With PBEsol, we obtain for ordered AlP0.5Sb0.5 in R3m an average electron effective mass of 0.16 m_e.
Calculations on Cu3Au-type Pt3Sc with PBEsol (remark: doubtful) yield a λ of 0.291.